Sn6SiO8 in F-43m / HSE06 / computed bandgap energy 2.20 eV
Nb1 Sc6 Te2 in P-62m / r2SCAN / computed bandgap energy 0.00 eV
S3 Sb1 Sc4 in P6<sub>3</sub>/mmc / HSE06 / computed bandgap energy 0.00 eV
Rb2PbBr4 in Pbam / HSE06 / computed bandgap energy 3.66 eV
As2 Ni3 Se2 in C2/m / r2SCAN / computed bandgap energy 0.00 eV
Cs1 Nb1 S3 in P2<sub>1</sub>/m / r2SCAN+rVV10 / computed bandgap energy 0.93 eV
Hf1 K1 Na1 O3 in C2/c / r2SCAN / computed bandgap energy 4.32 eV
Ag1 Li1 Te1 in F-43m / HSE06 / computed bandgap energy 1.11 eV
Ag1 Al3 Co2 in P4/mmm / r2SCAN / computed bandgap energy 0.00 eV
Ag4Au3In2 in C2/m / r2SCAN / computed bandgap energy 0.00 eV
AgMnHF6 in P1 / HSE06 / computed bandgap energy 1.63 eV
Cu3 K1 Se2 in C2/m / r2SCAN / computed bandgap energy 0.39 eV